DFT results

[HISS] rock salt SrO (space group Fm-3m), r²SCAN-relaxed geometry: computed Eg^dir = 5.65 eV [measured: smallest direct gap = 5.79 eV (NaCl structure, 2 K, at X)]